## gaseous W(NtBu)(NMe2), name: (tert-butylimido)(dimethylamido)tungsten
B2GP-PLYP-D3(BJ)//ωB97X-D3(BJ) results
remark: the doublet is spin-contaminated, so the true gap may differ much; a ground state's spin is unsure
electronic energy of the S = 1/2 state relative to the S = 3/2 state: 0.10 eV

## 2L α-In2Se3 (tetrahedral sides inward, AcBbA/BcCaB → AcBbA/CaAbC sliding), at -2% biaxial strain, sites lettered from the bottom, anions in capitals
optB86b-vdW results
remark: not checked against measurements; a layer's own planes slip at some shifts, so it may keep its form only by symmetry
cell parameter a (kept at the isolated-layer value, including the applied strain): 3.966 angstrom
change in the electrostatic potential jump, upper minus lower vacuum: 30.6 mV
magnitude of ΔP_2D/2 on switching (out-of-plane dipole per unit area): 0.136 pC/m

## a-HfO2 with an OH site density of 6.7 sites/nm², reaction O-H* + HfCl4 → O-HfCl3* + HCl at a full inhibitor layer of ethanol (bound by EtOH + OH* → C2H5O* + H2O; 5.9 per nm²), 1.19 nm² cell, gas at 10 Pa
transition-state theory on rev-vdW-DF2//r2SCAN+rVV10 results
remark: not checked against measurements; one patch of a glass that a learned potential made; with estimated vibrations
log10(r_net / s⁻¹) per site at 150 °C, competing reactions neglected: -14.8
log10(r_net / s⁻¹) per site at 250 °C, competing reactions neglected: -12.2
log10(r_net / s⁻¹) per site at 350 °C, competing reactions neglected: -10.4

## reaction CH2* → CH* + H* on ε-TaN(10-11)
non-spin-polarized r2SCAN+rVV10//rev-vdW-DF2 results
remark: the same calculation in rev-vdW-DF2 missed its lab check; these minima needn't be the lowest
E_a,fwd (from the adjacent pre-TS minimum): 0.374 eV
reverse barrier from the local minimum just after the transition state: 0.378 eV

## bare Cu(111) substrate, ordered monolayer of the thiol C6HF5S (R-SH → RS* + ½ H2, R = pentafluorophenyl), 3.64 molecules per nm², 2 per cell
r2SCAN+rVV10 on rev-vdW-DF2 geometries results
remark: not checked against measurements
WF of the uncoated surface: 4.98 eV

## gaseous CoMe(CO), name: carbonyl(methyl)cobalt
ωB97M-V//ωB97X-D3(BJ) results
energy change on structural relaxation of the cation after vertical ionization: -0.62 eV

## model SiOCH: methylated a-SiO2, 2.8 Si-CH3 nm⁻², 1.4 OH nm⁻², reaction OH* + ethanedithiol → C2H5S2* + H2O (ethanedithiol = 1,2-ethanedithiol), 1.45 nm² cell
optB88-vdW//r2SCAN+rVV10 results
remark: r2SCAN+rVV10 missed its lab check on barriers; a lower path may exist; one patch of a glass that a learned potential made; the slab may have a lower form
ΔE‡ (from the adsorbed state): 1.84 eV
transition-state level, with the zero of energy at the separated reactants: 0.85 eV

## Ge(100)-(2×1), with one OH and one H on each dimer, and every OH on the same side of the row, Cl atom (in BCl2; bonded to B; one of 2 alike) of the adsorbed product of the step O-H* + BCl3 → O-BCl2* + HCl, coverage 0.78 per nm²
r2SCAN ΔSCF on r2SCAN+rVV10 geometries results
remark: not checked against measurements; the product may have lower forms
Cl 2p3/2 BE shift (reference: Cl attached to B in BCl3 vapor): -2.12 eV
initial-state component of the Cl 2p3/2 binding energy shift with respect to Cl bound to B in gaseous BCl3: -0.73 eV
screening contribution to the Cl 2p3/2 binding energy shift with respect to Cl bound to B in gaseous BCl3: -1.39 eV

## gas-phase dissociative ionization e⁻ + SiH2(NMe3) → SiH2⁺ + NMe3 + 2 e⁻
PBE0-D3(BJ)//ωB97X-D3(BJ) results
remark: not checked against measurements
0 K thermochemical limit for the reaction: 10.39 eV

## hcp Co, vacancy-assisted diffusion of substitutional Ru on Co sites, path: the lowest for long-range travel
RPBE results
remark: a rival form or path lies close; this method missed its lab check
ΔP_min, lowest principal value of the transition-state elastic dipole tensor less the orientational average of the ground-state one (P > 0 for expansion): -2.0 eV
second-largest eigenvalue of the migration dipole tensor P_sad − ⟨P_gs⟩, ground state averaged over its orientations, positive sign for dilation: 2.7 eV
highest principal value of the activation elastic dipole tensor (saddle point minus orientation-averaged ground state, positive for expansion): 6.1 eV

## gaseous In(NCO), name: (isocyanato)indium
ωB97M-V without VV10//ωB97X-D3(BJ) results
remark: not checked against measurements
static electronic polarizability (α_xx + α_yy + α_zz)/3: 9.57 Å^3

## amorphous indium zinc oxide with an atomic In:Zn ratio of 1:3, Zn atom (bonded to 4 O at 1.89 to 2.08 Å), defect-free, quenched sample 3
HSE06 on r2SCAN geometries results
remark: such values missed their lab check; a learned potential made the glass
zinc-67 quadrupolar coupling C_Q: 21.5 MHz